DFT results

## Mg₄ScAg₃ [Im-3m]
SCAN results
remark: doubtful: it includes the strain energy of another functional's geometry
mixing energy relative to MgSc and MgAg in the Pm-3m structure: 119.8 meV atom⁻¹